With r2SCAN+D3(BJ)-ATM, we obtain for Mg3BeH4F4 (space group C2) (remark: doubtful: it includes the strain energy of another functional's geometry) a ΔE<sub>mix</sub> vs. I212121 BeHF and I212121 MgHF of -0.753 meV/atom.